Simulation summary

crystal & space group & system & theory & result & measured \\
\hline
tetragonal Fe2As (diiron arsenide) & P4/nmm & (100)-oriented surface, 8.9 Å film & PBE & net spin moment 1.30 μB per atom & - \\
rhombohedral AlGaIr4Be2 & R-3m & - & r2SCAN & unit-cell parameter a 4.117 Å; cell length c 20.20 Å & - \\
normal spinel dimagnesium titanate & Fd-3m & neutral Mg on the Ti site, 28-atom cell & HSEsol & computed maximum bandgap in the neighbourhood of the Fermi energy 4.104 eV; computed ε(lowest unoccupied) − ε(highest occupied) 0.981 eV; total magnetic moment per cell 2 μ_B; highest spin magnetic moment among all atomic sites 0.419 μ_B & - \\
2H-copper(I) gallium oxide(11-20) slab & P63/mmc & 7.4 Å film & HSEsol & computed band gap 2.12 eV & bulk CuGaO2 (delafossite): optical gap = 3.6 eV (direct absorption edge) \\